Computed values

crystal & space group & case & method & remark & result \\
\hline
ScF$_{3}$(100) (5-fold-coordinated site) & - & ligand transfer F* + Zn(CH3)2 → CH3* + ZnF(CH3), which hands CH3 to a top Sc atom (originally bonded to 5 F), 1.62 nm² supercell & rev-vdW-DF2//r2SCAN+rVV10 & r2SCAN+rVV10 missed its lab check on barriers; no saddle was found; the product has a lower form & activation barrier (from the adsorbed state) 2.88 eV; overall barrier (largest rise from any state to a later one, desorption included) 2.88 eV \\
monoclinic ZrO2 & P21/c & N on O's site next to Ti on Zr's site, charge 0, spin 1/2, on the O site with 3 Zr at a mean 2.09 Å, about C1 symmetry, nucleus: Ti with 6 O at 1.86 to 2.35 Å and 1 N at 1.96 Å, part of the defect, 1.96 Å from the atom with the most spin & DD-PBE0 on HSE06 geometries & transition-metal guests' couplings missed their lab check; this charge is never the stable one; the orbital term is left out, and may be large & axial ⁴⁷Ti hyperfine coupling b (A∥ = a + 2b) -0.38 MHz \\
Sb2Te3 & - & recoiling Te atom, tetradymite structure, bonded to 3 Sb, 140-atom cell at 0 K, at r2SCAN+rVV10's lattice, kicked along [0.09 0.91 -1 0.08], 16° from pointing at a bonded neighbour, on a line that passes 0.8 Å from the Sb atom 2.9 Å ahead & r2SCAN molecular dynamics & - & farthest excursion of the struck atom (after a recoil of 6.91 eV) 1.20 Å; farthest excursion of the struck atom (after a recoil of 11.9 eV) 1.74 Å; farthest excursion of the struck atom (after a recoil of 14.3 eV) 2.20 Å; farthest excursion of the struck atom (after a recoil of 15.7 eV) 2.58 Å; farthest excursion of the struck atom (after a recoil of 17.2 eV) 2.86 Å \\
the reaction Ni(acac)* → Ni* + acac* on Al-terminated Ni2Al3(10-11) & - & acac: acetylacetonate & r2SCAN+rVV10//rev-vdW-DF2 & the same calculation in rev-vdW-DF2 missed its lab check; the barrier may be too low, as DFT didn't follow the whole path; the barrier may be far too high, as the path may not begin at the reactant's lowest pose; an earlier saddle may be higher & activation barrier from the adsorbed reactant 1.16 eV \\
hexagonal AlN (P63mc) with C substituting for 6.25% of the Al atoms (3.0×10²¹ cm⁻³) & - & supercell with periodic neutral dopants, lattice constants from r2SCAN for the undoped host, m site, no spin-orbit & r2SCAN meta-GGA & not checked against measurements & shift on doping of the lowest level into which the conduction band edge splits (majority spin) -0.338 eV; spectral weight of the lowest level into which the conduction band edge splits (majority spin) 64 %; shift on doping of the second-lowest level into which the conduction band edge splits (majority spin) 0.572 eV; spectral weight of the second-lowest level into which the conduction band edge splits (majority spin) 10 %; shift on doping of the third-lowest level into which the conduction band edge splits (majority spin) 0.800 eV; spectral weight of the third-lowest level into which the conduction band edge splits (majority spin) 11 % \\
Mo$_{3}$Al & #223 & Y$_{\mathrm{Mo}}$ center & r2SCAN meta-GGA & not checked against measurements & solution energy (against bulk Y and bulk Mo) 2.15 eV \\
HfO$_{2}$ (hafnia) & #29 & Sr$_{\mathrm{Hf}}$ center, charge -1, spin 1/2, about C1 symmetry, nucleus: Hf with 7 O at 2.01 to 2.32 Å, 2.08 Å from the atom with the most spin & r2SCAN on HSE06 geometries & this charge is never the stable one; the electron may be partly the host's own & net spin on the atom (in its Voronoi cell) -0.011 electrons \\
Ta2AlC & P63/mmc & Na migration by the vacancy mechanism, on Al's site, paired with a vacancy of Al & r2SCAN meta-GGA & not checked against measurements & solute-vacancy binding energy (positive if they attract) -0.13 eV \\
perovskite BaZrO$_{3}$ with 1 Bi and 1 K co-substituted on the Ba site in 8 formula units & - & lowest in energy of the configurations tested, no applied stress, space group Pm, referred to pseudocubic axes a ≤ b ≤ c & PBEsol on r2SCAN+rVV10 geometries & not checked against measurements & mean Born effective charge of Ba along a 2.68 e; mean Born effective charge of Ba along b 2.76 e; mean Born effective charge of Ba along c 2.76 e; mean Born effective charge of K along a 1.29 e; mean Born effective charge of K along b 1.22 e; mean Born effective charge of K along c 1.24 e \\
wurtzite aluminum nitride & #186 & O$_{\mathrm{N}}$–O$_{\mathrm{N}}$ pair, q = +1, S = 1/2, approximate Cs symmetry & PBEsol on HSE06 geometries & this charge is never the stable one & net spin on all the Al atoms 0.56 electrons; net spin on all the N atoms 0.26 electrons; net spin on all the O atoms 0.18 electrons \\
reaction of Si(OH)$_{3}$(OBF(OH)) with H$_{2}$O$_{2}$ in water to form BF(OH)(OOH) and Si(OH)$_{4}$ & - & 1 M undissociated species in pure water, implicit solvent only & PBE0-D3(BJ)/SMD//B3LYP-D4 & checked against only a few measurements & Gibbs energy of reaction at 25 °C 10.6 kJ/mol \\
non-crystalline In–Ga–Zn oxide with [In]:[Ga]:[Zn] = 3:1:1 & - & O atom (bonded to 2 In and 2 Zn; 2.84 Å from the defect) at interstitial H (charge -1; as H on metal; nearest metals In at 1.9 Å, In at 2.2 Å, Ga at 2.8 Å, Zn at 2.9 Å and In at 2.9 Å) & LAK on r2SCAN geometries & such values missed their lab check; a learned potential made the glass; usually not the lowest form at this charge & quadrupole coupling C_Q of ¹⁷O -1.49 MHz \\
the reaction CH2NH2* → CH2* + NH2* on Al/Cu-terminated θ-CuAl2(101) & - & - & harmonic transition-state theory on rev-vdW-DF2 & this method missed its lab check on barriers & log10 of the forward rate constant in s⁻¹ (200 °C) 1.2; log10 of the forward rate constant in s⁻¹ (300 °C) 3.4; log10 of the forward rate constant in s⁻¹ (400 °C) 5.1; log10 of the backward rate constant in s⁻¹ (300 °C, per site at unit coverages) -1.4 \\
amorphous In-Ga oxide (In:Ga = 1:1) & - & In atom (neighbours O at 2.06, 2.08, 2.08, 2.17 and 2.18 Å; nearest metal In at 3.27 Å; 2.61 Å from the defect) at interstitial H (charge +1; as a hydroxyl; nearest metals In at 2.5 Å, In at 2.6 Å, In at 2.7 Å, Ga at 2.8 Å and Ga at 2.8 Å) & r2SCAN ΔSCF & not checked against measurements; a learned potential made the glass; includes a lasting rearrangement of the glass; without the cell's charged background, about 0.2 eV higher per unit of positive charge & core-level In 3d binding-energy shift (relative to its element's mean in the defect-free film) 0.32 eV \\
amorphous In-Ga-Zn oxide (In:Ga:Zn = 1:3:6) & - & Ga atom (bonded to 4 O; 3.96 Å from the defect) at an O vacancy with one H 4.2 Å away (charge -1; as H on metal; the missing O was bonded to 1 Ga and 3 Zn; the metals nearest to the vacant site are Zn at 1.4 Å, Zn at 1.4 Å, Zn at 1.6 Å, Zn at 3.4 Å and Zn at 3.4 Å) & r2SCAN meta-GGA & not checked against measurements; a learned potential made the glass; metals trap two of the electrons, and in HSE06 such forms are almost never as stable as charge +1; without the cell's charged background, about 0.2 eV higher per unit of positive charge; with the core hole its sign may differ & initial-state Ga 1s binding-energy shift (relative to its element's mean in the defect-free film) -0.04 eV; initial-state Ga 1s binding-energy shift (relative to the same atom without the defect) -0.03 eV \\
Si(100)-(2×1):H, one H per surface dimer atom & - & reaction Si-H* + VOCl3 → Si-VOCl2* + HCl (ligand exchange on a hydrogen-ended surface), 1.18 nm² supercell & transition-state theory on rev-vdW-DF2//r2SCAN+rVV10 & not checked against measurements & log10 of the rate of crossing the barrier in s⁻¹ (from the gas at 1 Torr, per free site, 100 °C) -12.0; log10 of the rate of crossing the barrier in s⁻¹ (from the gas at 1 Torr, per free site, 200 °C) -9.1; log10 of the rate of crossing the barrier in s⁻¹ (from the gas at 1 Torr, per free site, 300 °C) -7.3; log10 of the rate of crossing the barrier in s⁻¹ (from the gas at 1 Torr, per free site, 400 °C) -5.9; log10 of the rate constant of crossing the barrier in s⁻¹ (from the adsorbed state, 100 °C) -4.7; log10 of the rate constant of crossing the barrier in s⁻¹ (from the adsorbed state, 200 °C) -1.0 \\